Q: What does HSE06 give for A15 V₃Rh?
A: The computed band gap is 0.0 eV.
In experiments on it, the band gap is 0 eV (A15, a metal, no gap).

Q: What does PBEsol give for LaTiPd₂ [No. 123]?
A: The energy of formation is -0.6 eV/atom.

Q: What does PBEsol give for CsYBiH [P3m1] (remark: without LO-TO splitting)?
A: The top optical phonon is 1239 cm-1.

Task: estimate the PBEsol result for Sc₄TiVNi₆ [No. 12].
Answer: energy of formation -0.4 eV/atom

Q: What does GLLB-SC give for GaAlN₂ [No. 156]?
A: The computed smallest direct gap is 4.570 eV.

Q: What does PBEsol give for Hf₃Ir₂Cu [No. 123]?
A: The energy of formation is -0.6 eV/atom.

Q: What does PBEsol give for Ir₂RhAl₃ [No. 65] (+2% biaxial strain in the (001) plane, other dimensions held)?
A: The density of states within about 0.2 eV of the Fermi level is 0.375 states/eV per atom, the energy relative to the unstrained cell is 16.85 meV/atom and the mean in-plane stress, positive in tension is 9.490 GPa.

Q: What does r2SCAN give for In4GaAlP2As4 [P1]?
A: The hole mass (harmonic mean over directions) is 0.193 m_e, the highest zone-centre vibration of the computed cell is 374.8 cm⁻¹ and the energy of mixing from Ga5AlP2As4 and In5AlP2As4 in the R3 structure is 8.438 meV/atom.